1. Cl transfer to the surface (Nb(CH3)3Cl2* → Nb(CH3)3Cl* + Cl*) on the Si-terminated NbSi2(10-12) slab with a preadsorbed I layer of 5.2 atoms nm⁻², lateral cell area: 1.53 nm²: optB88-vdW//rev-vdW-DF2 (remark: the same calculation in rev-vdW-DF2 missed its lab check on clean surfaces' barriers; the surface itself rearranges; the layer rearranges into a higher form than its reference, and a lower one may exist; it binds differently on the clean surface) transition-state destabilization relative to the clean surface, both energies referenced to the gas (positive = less stable) 2.60 eV
2. pristine (111) facet of Au, ordered monolayer of the amine C4H11N (R-NH2 → RNH2*, R = butyl), surface density 4.58 molecules per nm², 1 in each cell: optB88-vdW on rev-vdW-DF2 geometries (remark: this kind of calculation missed its lab check; such changes were mostly too negative; noisy by about 0.05 eV; without the herringbone reconstruction) ΔWF upon coating -2.69 eV
3. Ge (Fd-3m) with Mg on 0.781% of the Ge sites (3.4×10²⁰ cm⁻³), periodic array of neutral dopants, at the undoped r2SCAN lattice, no spin-orbit coupling, conduction band edge taken at L: LAK on r2SCAN geometries (remark: the same calculation in HSE06 missed its lab check) theoretical shift in band-gap energy when the undoped host is given as many holes, balanced by a uniform negative background charge 0.003 eV, absorption-edge blueshift for the pristine host with as many holes and a uniform compensating background 0.581 eV, optical effective mass for the same hole doping modelled by a uniform neutralising background instead of dopants 0.297 mₑ, unscreened intraband plasma energy ħω_p of the undoped host cell charged with an equal number of holes in jellium 1.78 eV
4. 4H-SiC, Cl dopant on a C site next to a N dopant on a C site, 4H polytype, charge +1, spin 1/2, on the hexagonal site of C and the hexagonal site of C, about C1 symmetry, nucleus: N with 3 Si at 1.75 to 1.78 Å, part of the defect, 5.06 Å from the atom with the most spin: hybrid DFT (HSE06) ¹⁴N A-tensor eigenvalue of smallest magnitude 0.17 MHz, ¹⁴N principal hyperfine coupling constant (middle by magnitude) 0.23 MHz, ¹⁴N hyperfine A-tensor eigenvalue with the largest absolute value 0.38 MHz, core contribution to A_iso(¹⁴N) 0.01 MHz
5. aqueous oxidation of the Si-H bond of Si(CH3)3-H (a cluster model of hydrogen-rich SiC or SiCO) by HO2⁻, microsolvated by 3 additional H2O, c(etchant) = 1 mol/L, oxidation in multiple steps: ωB97M-V/SMD//B3LYP-D4 (remark: this method missed its lab check) electronic energy of the post-reactive complex measured from the reactants at infinite separation -478.6 kJ/mol
6. interstitial H near the interface of SiO2 on relaxed Si0.25Ge0.75(001), site 8.6 Å into the Si0.25Ge0.75 layer from interface 1, +1 charge state bonded to 1 Ge + 1 Si, -1 charge state bonded to 1 Si: DFT (r2SCAN) (remark: one site in one model; one charge is only metastable; the same calculation in HSE06 missed its lab check) 0/-1 trap level above the Si0.25Ge0.75 valence band edge -0.02 eV
7. amorphous oxide of In and Ga in the atomic ratio 1:2, Ga atom (bonded to 4 O; 3.83 Å from the defect) at an O vacancy (charge 0; the missing O was bonded to 1 In and 2 Ga; nearest metals Ga at 1.7 Å, In at 1.8 Å, Ga at 2.4 Å, Ga at 3.4 Å and Ga at 3.4 Å): DFT (r2SCAN) (remark: not checked against measurements; a learned potential made the glass; it may ionize in a larger cell; with the core hole its sign may differ) Ga 1s XPS binding energy shift (initial-state approximation) referenced to the mean of all Ga sites in the defect-free film 0.63 eV, initial-state Ga 1s core-level binding energy shift relative to the same atom in the defect-free structure 0.17 eV
8. N out-diffusion at Al-terminated RuAl(100), weakest-bound of 4 N adatoms per supercell (5.6 atoms/nm²), from its preferred site 2.15 to 4.3 Å below the surface to its preferred subsurface site in the top 2.15 Å, others still adsorbed: BEEF-vdW + harmonic transition-state theory on rescaled rev-vdW-DF2 geometries and vibrations (remark: not checked against measurements) decadic logarithm of the 200 °C rate coefficient in s⁻¹ -5.2, decadic logarithm of the 300 °C rate coefficient in s⁻¹ -2.0, decadic logarithm of the 400 °C rate coefficient in s⁻¹ 0.2
9. diamond cubic Si in Fd-3m, Au on Si's site next to interstitial O, net spin 1 μB at charge 0 and 0 μB at charge -1: DD-r2SCAN (remark: such values missed their lab check) E(q = 0, Req of q = -1) − E(q = 0, Req of q = 0) 0.12 eV, Huang–Rhys factor S for relaxation in charge state 0 from the geometry of charge state -1 6.6, ħω_eff, charge state q = 0, along the 0/-1 configuration coordinate 19 meV, E(q = -1, Req of q = 0) − E(q = -1, Req of q = -1) 0.12 eV, Huang–Rhys factor S for relaxation in charge state -1 from the geometry of charge state 0 6.5, ħω_eff, charge state q = -1, along the 0/-1 configuration coordinate 18 meV
10. a-InGaZnO (In:Ga:Zn = 10:1:1), In atom (bonded to 6 O; 3.41 Å from the defect) at interstitial H (charge -1; as H on metal; nearest metals Zn at 1.8 Å, In at 1.9 Å, In at 2.9 Å, In at 3.3 Å and In at 3.4 Å): LAK on r2SCAN geometries (remark: such values missed their lab check, which had only other elements; a learned potential made the glass; the structure isn't a minimum in HSE06; usually not the lowest form at this charge) ¹¹⁵In nuclear quadrupole coupling constant (C_Q) -197 MHz
11. extra Co atom in amorphous sp²-bonded BN, Fermi level at the middle of the band gap: r2SCAN+rVV10 on r2SCAN geometries (remark: not checked against measurements; the glass is a bond-switching model; no lower charge was tried; the guest binds to a flaw of the glass in some cells) q of the most stable charge state -1 e
12. the third transition state in the aqueous cleavage of the Si-O bond of Si(CH3)F2-OSiH3 (a cluster model of a low-k organosilicate) by HF with H3O⁺, 3 further explicit waters, etchant at 1 mol/L, its parts already together, associative path; at this point: Si-O breaks: B3LYP-D4/C-PCM r(Si–O_leaving) 2.164 Å, unsigned wavenumber of the imaginary mode 86 cm-1
13. solution-phase oxidation of the Si-Si linkage of SiH(OSiH3)2-SiH3 (a molecular cluster representing silicon's native oxide) by H2O2 together with NH3 in water, 1 mol dm⁻³ preassociated etchant, 3 further water molecules treated explicitly, oxidation in more than one elementary step: LC-ωPBE-D3(BJ)/SMD//B3LYP-D4 (remark: this method missed its lab check; rough, as its top isn't a saddle) Gibbs energy of activation at 25 °C taken as the largest increase from the reactants or any preceding minimum 75.8 kJ/mol, log10 of the pseudo-first-order Eyring rate constant per bond in s⁻¹ at 25 °C and 1 mol/L preassociated etchant -0.5
14. CH3CH2O on F/Rh(111) at an F precoverage of 9.9 atoms/nm², lateral cell area: 1.01 nm²: RPBE//rev-vdW-DF2 (remark: the same calculation in rev-vdW-DF2 missed its lab check on clean surfaces) E_form (ref. CH4(g), H2O(g), H2(g)) 2.45 eV, change in adsorption energy relative to the clean surface (positive = weaker binding) 0.12 eV
15. Ti2AlC in P6_3/mmc, Sc dopant on an Al site: PBEsol on r2SCAN geometries (remark: not checked against measurements) heat of solution of scandium (references: bulk Sc and bulk Al) 1.11 eV
16. GaN, B dopant on a Ga site next to a Fe dopant on a Ga site, charge +1, spin 3, about C1 symmetry, nucleus: B with 3 N at 1.52 to 1.53 Å, part of the defect, 3.16 Å from the atom with the most spin: hybrid DFT (HSE06) (remark: a state with opposed spins is lower; not HSE06's ground state; in a test radical the isotropic part was over 25% off the all-electron value) ¹¹B isotropic HFCC 1.14 MHz, b(¹¹B) (A∥ = a + 2b) 0.61 MHz